W₂C (101) [Pbcn]/YSF (0001) [P6₃/mmc] by r²SCAN+rVV10 (remark: this method failed a lab check: work of separation) => work of separation per unit area 1.24 J m-2
Y3Ge5 on ZnO(0001) by r2SCAN => interface energy -4.42 J m-2
Tl (0001) on CaF₂ (110) by r²SCAN+rVV10 with HSE06 band edges => n-type Schottky barrier 3.73 eV
substitutional As impurity (Ge or Si site) at the Si₀.₅Ge₀.₅-on-Si(001) interface, 1.69 × 10¹⁴ atoms per square centimeter by HSE06 (remark: the alloy is an ordered stand-in) => substitutional impurity energy in the bulk of the silicon, referenced to the principal interfacial site 0.00 eV, E(Si site, 3rd atomic layer of Si) − E(main interface site) 0.00 eV, energy at the substitutional site in the second Si atomic layer relative to the main interface site 0.03 eV, energy for Ge-site substitution in the Si₀.₅Ge₀.₅ interior with respect to the main interfacial site 0.07 eV
WSi₂ (110)/single-layer GeSe by r²SCAN+rVV10 with HSE06 band edges (remark: this method failed a lab check: a barrier's change between two contacts, against spectra) => n-type Schottky barrier 0.725 eV, p-type Schottky barrier 1.145 eV
In (101) on MgWO₄ (1̄11) by r²SCAN+rVV10 with HSE06 band edges => n-type Schottky barrier 0.58 eV
P in place of Si at the interface of C49-TiSi2(131) on Si(111), 1.3×10¹⁴ per cm² by r2SCAN (remark: the reference site may not be converged; an idealized interface; this method failed its lab check) => interface segregation energy E_seg with respect to bulk Si -1.23 eV, difference in dopant formation energy, interface minus bulk C49-TiSi₂ -0.93 eV, partitioning energy of the impurity between C49-TiSi₂ and Si, referenced to bulk Si -0.31 eV
SrRuO₃ (010) [Pnma]/InGa₃N₄ (010) [Cm] [wurtzite (11-20)] by r²SCAN+rVV10 (remark: this method failed a lab check: work of separation) => work of separation per unit area 3.06 J m-2